First-principles data

Within derived from a calculation of effective masses (r2SCAN on HSE06+D3's structure, without spin-orbit coupling), AuGaS3 (Pmma) is found to have a m_h* (lightest in-plane direction, r2SCAN) of 0.51 m₀ and a r2SCAN in-plane hole effective mass anisotropy ratio (max/min) of 9.5.